DFT results

compound	space group	system	theory	remark	result
CuRhTe$_{4}$	P2/m, no. 10	-0.8% uniaxial strain parallel to [100]	SevenNet-l3i5 (machine-learned potential)	-	strain energy per atom 0.205 meV/atom; tension-positive uniaxial stress -0.325 GPa
In$_{2}$BBi$_{3}$	Cm, no. 8	-	DFT-PBEsol	-	enthalpy of formation 0.39 eV per atom
Ni$_{2}$SrB$_{2}$N	I4/mmm, no. 139	-	PBEsol+DMFT	-	largest persistent d-electron local moment in the paramagnet 0.051 Bohr magnetons; largest instantaneous d-shell magnetic moment 1.034 Bohr magnetons; ratio of the quasiparticle effective mass to the band mass 1.191
Lu$_{2}$Si$_{2}$S$_{7}$	C2/m, no. 12	-	DFT (LDA)	doubtful: it includes the strain energy of another functional's geometry	enthalpy of formation -1.22 eV per atom
GeSi3	R3m	+1.6% biaxial strain in the (0001) plane	vdW-DF3-opt1	-	theoretical E$_{gap}$ 0.45 eV
SnGe$_{2}$S$_{6}$	C2/c, no. 15	at the lattice parameters of SnGe$_{2}$Se$_{6}$	HSE12	-	theoretical E$_{gap}$ 3.03 eV
Y5AlSb6	R3	-	MACE-MPA-0 (machine-learned potential)	-	lowest ω$_{opt}$(Γ) (< 0 if imaginary) 42.11 1/cm
Ca$_{2}$LiPSe	P4/mmm, no. 123	(001)-plane biaxial strain: -4.5%	DFT (r2SCAN)	without LO-TO splitting	highest optical phonon frequency at Γ 698 1/cm